Calculated properties

| formula | space group | functional | result |
|---|---|---|---|
| Pd$_{5}$Pt$_{2}$In$_{2}$ | C2/m, no. 12 | r²SCAN | electric field gradient V$_{zz}$ at Pt -2.51 ×10²¹ V/m²; electric field gradient asymmetry η at the platinum nucleus 0.38 |
| Y5IrZn4 | P4/mmm | r²SCAN | electric field gradient V$_{zz}$ at Ir -1.84 ×10²¹ V/m²; electric field gradient asymmetry η at the iridium nucleus 0.00; Ir NQCC (absolute value) 36.3 MHz; highest-frequency Ir NQR line 18.1 MHz |
| Hg$_{3}$SnO$_{2}$F$_{6}$ | P$\bar{3}$m1, no. 164 | r²SCAN+rVV10 | electric field gradient V$_{zz}$ at Hg -49.8 ×10²¹ V/m²; electric field gradient asymmetry η at the mercury nucleus 0.10; Hg NQCC (absolute value) 466 MHz; highest-frequency Hg NQR line 233 MHz |
| Ag2HgCl2F2 | C2/m | r²SCAN | electric field gradient V$_{zz}$ at Hg -21.4 ×10²¹ V/m²; electric field gradient asymmetry η at the mercury nucleus 0.09; Hg NQCC (absolute value) 201 MHz; highest-frequency Hg NQR line 100 MHz |
| HfZr2Ni2AuZn3 | Amm2 | r²SCAN | electric field gradient V$_{zz}$ at Au 16.9 ×10²¹ V/m²; electric field gradient asymmetry η at the gold nucleus 0.10; Au NQCC (absolute value) 224 MHz; highest-frequency Au NQR line 112 MHz |
| SrPt | Cmcm, no. 63 | r²SCAN | electric field gradient V$_{zz}$ at Pt 20.2 ×10²¹ V/m²; electric field gradient asymmetry η at the platinum nucleus 0.43 |
| Sn6TeSe5 | C2/m | r²SCAN+rVV10 | electric field gradient V$_{zz}$ at Te -1.94 ×10²¹ V/m²; electric field gradient asymmetry η at the tellurium nucleus 0.92 |
| MnPdAuZn | I-4m2 | r²SCAN | electric field gradient V$_{zz}$ at Au 2.31 ×10²¹ V/m²; electric field gradient asymmetry η at the gold nucleus 0.08 |
| UPt | Cmcm, no. 63 | r²SCAN | electric field gradient V$_{zz}$ at Pt 12.9 ×10²¹ V/m²; electric field gradient asymmetry η at the platinum nucleus 0.03 |
| MnPtZn$_{2}$ | Pmmn, no. 59 | r²SCAN | electric field gradient V$_{zz}$ at Pt -4.96 ×10²¹ V/m²; electric field gradient asymmetry η at the platinum nucleus 0.29 |
| NiIrSn2 | P-3m1 | r²SCAN | electric field gradient V$_{zz}$ at Ir -28.6 ×10²¹ V/m²; electric field gradient asymmetry η at the iridium nucleus 0.00 |
| TaRhPt$_{2}$ | P4/mmm, no. 123 | r²SCAN | electric field gradient V$_{zz}$ at Pt -7.80 ×10²¹ V/m²; electric field gradient asymmetry η at the platinum nucleus 0.56 |
| Y$_{3}$Mg$_{3}$CuAuGa | P$\bar{6}$, no. 174 | r²SCAN | electric field gradient V$_{zz}$ at Au 24.4 ×10²¹ V/m²; electric field gradient asymmetry η at the gold nucleus 0.00 |
| PdPt4InGe | P4/mmm | r²SCAN | electric field gradient V$_{zz}$ at Pt -6.53 ×10²¹ V/m²; electric field gradient asymmetry η at the platinum nucleus 0.72 |
| CaLaSb | I4/mmm, no. 139 | r²SCAN+rVV10 | electric field gradient V$_{zz}$ at Ca 0.93 ×10²¹ V/m²; electric field gradient asymmetry η at the calcium nucleus 0.90; Ca NQCC (absolute value) 0.914 MHz; highest-frequency Ca NQR line 0.179 MHz; electric field gradient V$_{zz}$ at La 1.16 ×10²¹ V/m²; La NQCC (absolute value) 5.78 MHz |
| Mo$_{3}$Rh$_{2}$Pt$_{2}$ | P$\bar{1}$, no. 2 | r²SCAN | electric field gradient V$_{zz}$ at Pt 4.02 ×10²¹ V/m²; electric field gradient asymmetry η at the platinum nucleus 0.18 |
| Ni$_{2}$Rh$_{2}$Ir | R$\bar{3}$m, no. 166 | r²SCAN | electric field gradient V$_{zz}$ at Ir 7.94 ×10²¹ V/m²; electric field gradient asymmetry η at the iridium nucleus 0.00; Ir NQCC (absolute value) 157 MHz; highest-frequency Ir NQR line 78.3 MHz |
| UY<sub>2</sub>Rb<sub>2</sub>Se<sub>6</sub> | C2/m | r²SCAN+rVV10 | electric field gradient V$_{zz}$ at Rb -4.48 ×10²¹ V/m²; electric field gradient asymmetry η at the rubidium nucleus 0.05; Rb NQCC (absolute value) 14.5 MHz; highest-frequency Rb NQR line 7.24 MHz; electric field gradient V$_{zz}$ at Y 1.42 ×10²¹ V/m²; electric field gradient asymmetry η at the yttrium nucleus 0.19 |
| AuGeTe | Pmn2$_{1}$, no. 31 | r²SCAN+rVV10 | electric field gradient V$_{zz}$ at Au 26.6 ×10²¹ V/m²; electric field gradient asymmetry η at the gold nucleus 0.40; Au NQCC (absolute value) 351 MHz; highest-frequency Au NQR line 180 MHz |
| K$_{3}$HgI$_{3}$ | R$\bar{3}$, no. 148 | r²SCAN+rVV10 | electric field gradient V$_{zz}$ at Hg 2.10 ×10²¹ V/m²; electric field gradient asymmetry η at the mercury nucleus 0.00 |
| TaCoIrPt | Pmmm, no. 47 | r²SCAN | electric field gradient V$_{zz}$ at Ir 4.93 ×10²¹ V/m²; electric field gradient asymmetry η at the iridium nucleus 0.44; Ir NQCC (absolute value) 97.3 MHz; highest-frequency Ir NQR line 50.2 MHz |
| VRhAu | Cmcm, no. 63 | r²SCAN | electric field gradient V$_{zz}$ at Au -16.0 ×10²¹ V/m²; electric field gradient asymmetry η at the gold nucleus 0.44; Au NQCC (absolute value) 211 MHz; highest-frequency Au NQR line 109 MHz |
| MgPd$_{4}$Pt$_{4}$ | I4/mmm, no. 139 | r²SCAN | electric field gradient V$_{zz}$ at Pt -2.24 ×10²¹ V/m²; electric field gradient asymmetry η at the platinum nucleus 0.34 |
| Sc$_{4}$Ir$_{2}$Zn | R$\bar{3}$m, no. 166 | r²SCAN | electric field gradient V$_{zz}$ at Ir 5.59 ×10²¹ V/m²; electric field gradient asymmetry η at the iridium nucleus 0.00; Ir NQCC (absolute value) 110 MHz; highest-frequency Ir NQR line 55.1 MHz |
| Ni$_{2}$Pd$_{3}$Zn | Cmmm, no. 65 | r²SCAN | electric field gradient V$_{zz}$ at Zn -0.31 ×10²¹ V/m²; electric field gradient asymmetry η at the zinc nucleus 0.77; Zn NQCC (absolute value) 0.924 MHz; highest-frequency Zn NQR line 0.254 MHz |
| CoRh$_{4}$Ir$_{4}$ | I4/mmm, no. 139 | r²SCAN | electric field gradient V$_{zz}$ at Ir -5.25 ×10²¹ V/m²; electric field gradient asymmetry η at the iridium nucleus 0.27; Ir NQCC (absolute value) 104 MHz; highest-frequency Ir NQR line 52.4 MHz |
| MnIn2OsO8 | Cmmm | r²SCAN+U | electric field gradient V$_{zz}$ at Mn -3.47 ×10²¹ V/m²; electric field gradient asymmetry η at the manganese nucleus 0.09; Mn NQCC (absolute value) 27.7 MHz; highest-frequency Mn NQR line 8.28 MHz |
| SrAu2Br8 | I422 | r²SCAN+rVV10 | electric field gradient V$_{zz}$ at Au -0.95 ×10²¹ V/m²; electric field gradient asymmetry η at the gold nucleus 0.07 |
| AgAuF$_{4}$ | C2/c, no. 15 | r²SCAN+rVV10 | electric field gradient V$_{zz}$ at Au -18.8 ×10²¹ V/m²; electric field gradient asymmetry η at the gold nucleus 0.48; Au NQCC (absolute value) 249 MHz; highest-frequency Au NQR line 129 MHz |
| Sr$_{3}$IrIn$_{3}$ | C2/m, no. 12 | r²SCAN | electric field gradient V$_{zz}$ at Ir -15.4 ×10²¹ V/m²; electric field gradient asymmetry η at the iridium nucleus 0.12; Ir NQCC (absolute value) 304 MHz; highest-frequency Ir NQR line 152 MHz |
| Zr3RhPt2Al3 | P-62m | r²SCAN | electric field gradient V$_{zz}$ at Pt 35.1 ×10²¹ V/m²; electric field gradient asymmetry η at the platinum nucleus 0.00; electric field gradient asymmetry η at the aluminum nucleus 0.26; Al NQCC (absolute value) 0.188 MHz; highest-frequency Al NQR line 0.056 MHz |
| BaAuAlGe2 | I4mm | r²SCAN | electric field gradient V$_{zz}$ at Au -7.25 ×10²¹ V/m²; electric field gradient asymmetry η at the gold nucleus 0.00 |